Calculated properties

PBEsol predicts that ordered AuIn<sub>0.5</sub>Al<sub>0.5</sub>S<sub>0.5</sub>Se<sub>1.5</sub> in No. 1 has an average volume per atom of 24.0 Å³ per atom. MACE-MPA-0 (machine-learned potential) gives Be1 Se1 Te1 Zn1 in No. 25 an average volume per atom of 23.2 Å³ per atom.